{"formula": "CePd2Si2", "sg": "I4/mmm", "case": "(100) surface, 4.1 Å film", "xc": "GGA-PBEsol", "net magnetization [μB/atom]": 0.1}
{"formula": "VSb3Rh12", "sg": "Im-3m", "xc": "PET-OMAD-S (machine-learned potential)", "Voigt–Reuss–Hill shear modulus [GPa]": 105.4, "Hill-averaged Young's modulus [GPa]": 273.0, "highest zone-center phonon frequency of the computed cell [cm⁻¹]": 232.7, "alloy formation enthalpy from the Pm-3m parent compounds VRh3 and SbRh3 [meV/atom]": 0.051, "polycrystalline Poisson's ratio ν (Hill average)": 0.294, "longitudinal sound velocity vl (polycrystalline) [km/s]": 5.532}